crystal & symmetry & case & method & remark & result & experimental value \\
\hline
ScSF & Pmmn & - & TPSS & doubtful & harmonic average of the effective mass of holes over crystal directions 0.606 m_e & - \\
triclinic C$_{32}$H$_{34}$N$_{2}$O$_{2}$S$_{2}$ & P$\bar{1}$ & at 3 GPa & LDA & doubtful & harmonic average of the effective mass of holes over crystal directions 4.653 m_e & - \\
CH4 & I-43m & at 1 GPa & rVV10 & doubtful & harmonic average of the effective mass of holes over crystal directions 1.591 m_e & - \\
rhombohedral ordered Ga$_{2}$Sb$_{1.5}$As$_{3.5}$ & R3 & - & r2SCAN & doubtful: the gap is so narrow that the bands may be inverted & harmonic average of the effective mass of holes over crystal directions 0.309 m_e & - \\
triclinic CH$_{8}$N$_{4}$O$_{4}$Se & P$\bar{1}$ & - & vdW-DF2 & doubtful & harmonic average of the effective mass of holes over crystal directions 4.575 m_e & - \\
Ca2HgO3 & P-3m1 & - & v2-sregTM & doubtful & harmonic average of the effective mass of holes over crystal directions 0.792 m_e & - \\
monoclinic C$_{14}$H$_{8}$S$_{2}$ & P2$_{1}$/c & - & r2SCAN+D4 & - & harmonic average of the effective mass of holes over crystal directions 2.827 m_e & - \\
orthorhombic ordered Cd$_{0.75}$Hg$_{0.25}$Se$_{0.25}$S$_{0.75}$ & Imm2 & - & PBEsol & - & harmonic average of the effective mass of holes over crystal directions 0.130 m_e; ΔE relative to the Amm2 configuration 3.937 meV per atom & - \\
Y2SiCrO8 & #82 & at the lattice parameters of Y2SiMoO8 & PBEsol & doubtful & harmonic average of the effective mass of holes over crystal directions 4.029 m_e & - \\
Mg2PbCl6 & P-31m & +3% biaxial strain in the (0001) plane & TM & - & harmonic average of the effective mass of holes over crystal directions 1.214 m_e; strain energy per atom 8.160 meV per atom; mean in-plane stress σ$_{∥}$ (positive = tensile) 1.795 GPa & - \\
orthorhombic ordered In$_{0.8}$Al$_{0.2}$P$_{0.6}$Sb$_{0.4}$ & Imm2 & on the lattice of Ga4AlP3Sb2 & PBEsol & - & harmonic average of the effective mass of holes over crystal directions 0.174 m_e & - \\
tetragonal ZnSe & P4$_{2}$/mnm & +0.75% biaxial strain in the (100) plane & PBEsol & - & harmonic average of the effective mass of holes over crystal directions 0.353 m_e; strain energy per atom 0.574 meV per atom; mean in-plane stress σ$_{∥}$ (positive = tensile) 0.587 GPa & unstrained ZnSe (F-43m): hole mass 0.6 m_e (density-of-states) \\
Pb4MgSeTe4 & I4/mmm & - & r2SCAN & doubtful & harmonic average of the effective mass of holes over crystal directions 0.169 m_e & - \\
triclinic Mg$_{5}$CdS$_{2}$Se$_{4}$ & P1 & - & PBEsol & - & harmonic average of the effective mass of holes over crystal directions 0.503 m_e & - \\
tetragonal ordered Hf$_{0.5}$Zr$_{0.5}$O$_{2}$ & P$\bar{4}$m2 & +1.2% biaxial strain in the (001) plane & PBEsol & doubtful & harmonic average of the effective mass of holes over crystal directions 1.456 m_e & - \\
ZrMo2O8 & P-3m1 & - & r2SCAN+rVV10 & - & harmonic average of the effective mass of holes over crystal directions 3.184 m_e & - \\
tetragonal CdAc$_{2}$O$_{4}$ & I4/mmm & - & N12 & - & harmonic average of the effective mass of holes over crystal directions 0.626 m_e & - \\
orthorhombic K$_{2}$PdS$_{2}$ & Cmc2$_{1}$ & - & vdW-DF-C09 & doubtful & harmonic average of the effective mass of holes over crystal directions 2.348 m_e & - \\
Mg2Sn2PAs3 & Pm & - & AK13 & - & harmonic average of the effective mass of holes over crystal directions 0.397 m_e & - \\
orthorhombic SrHfO$_{3}$ & Cmcm & +2% uniaxial strain along [100], other dimensions held & r2SCAN & - & harmonic average of the effective mass of holes over crystal directions 2.422 m_e; strain energy per atom 2.529 meV per atom; uniaxial normal stress (compression negative) 2.134 GPa & - \\
rhombohedral HfSn$_{5}$N$_{8}$ & R$\bar{3}$m & - & PBEsol & doubtful & harmonic average of the effective mass of holes over crystal directions 1.183 m_e & - \\
rhombohedral CsBrF$_{6}$ & R$\bar{3}$m & - & HSE06 & doubtful & harmonic average of the effective mass of holes over crystal directions 6.501 m_e & - \\
triclinic C$_{16}$H$_{10}$HgN$_{4}$O$_{2}$ & P$\bar{1}$ & at 1.5 GPa & rVV10 & - & harmonic average of the effective mass of holes over crystal directions 1.391 m_e & - \\
tetragonal ZnTiO$_{3}$ & I4/mcm & - & TASK & doubtful & harmonic average of the effective mass of holes over crystal directions 0.705 m_e & - \\
cubic K$_{2}$SrPbI$_{6}$ & Fm$\bar{3}$m & on the lattice of K2CaPbI6 & PBEsol & - & harmonic average of the effective mass of holes over crystal directions 0.675 m_e & - \\
tetragonal MgAg$_{2}$SnS$_{4}$ & P$\bar{4}$2m & - & SOGGA & - & harmonic average of the effective mass of holes over crystal directions 0.287 m_e & - \\
monoclinic AgSbS$_{2}$ & C2/c & +1.2% biaxial strain in the (100) plane & r2SCAN & - & harmonic average of the effective mass of holes over crystal directions 1.079 m_e; strain energy per atom 0.679 meV per atom; mean in-plane stress σ$_{∥}$ (positive = tensile) 0.401 GPa & - \\
monoclinic Pb$_{3}$Zn$_{3}$S$_{2}$Se$_{4}$ & Cm & - & mBJ & - & harmonic average of the effective mass of holes over crystal directions 0.739 m_e & - \\
tetragonal ordered Mg$_{0.25}$Hg$_{0.25}$Zn$_{0.5}$S & I$\bar{4}$2m & - & HLE17 & - & harmonic average of the effective mass of holes over crystal directions 0.594 m_e & - \\
Ga2AlAs3 & Cmc21 & - & PBEsol & - & harmonic average of the effective mass of holes over crystal directions 0.150 m_e & - \\
BeAg2GeO4 & I-4, #82 & - & LDA & - & harmonic average of the effective mass of holes over crystal directions 2.661 m_e & - \\
ZnGa2Se4 & Fd-3m & - & PBEsol & - & harmonic average of the effective mass of holes over crystal directions 0.538 m_e & - \\